Calculated properties

| compound | symmetry | system | functional | remark | smallest-magnitude principal value of the ¹⁰³Rh hyperfine tensor [MHz] | ¹⁰³Rh principal hyperfine coupling of intermediate magnitude [MHz] | largest-magnitude principal value of the ¹⁰³Rh hyperfine tensor [MHz] | core-polarization contribution to the ¹⁰³Rh Fermi-contact hyperfine term [MHz] |
|---|---|---|---|---|---|---|---|---|
| hexagonal GaN | - | $\mathrm{Rh_{Ga}}$ defect, charge +1, spin 1/2, about C1 symmetry, nucleus: Rh with 4 N at 1.95 to 2.00 Å, part of the defect and with the most spin | HSE06 | transition-metal guests' couplings missed their lab check; the orbital term is left out, and may be large | 3.95 | 33.9 | 82.5 | 11.4 |
| rutile GeO2 | P42/mnm | Rh on Ge's site, charge 0, spin 1/2, about D2h symmetry, nucleus: Rh with 6 O at 1.93 to 1.95 Å, part of the defect and with the most spin | HSE06 | transition-metal guests' couplings missed their lab check; the orbital term is left out, and may be large | 16.6 | 18.2 | 87.8 | 14.4 |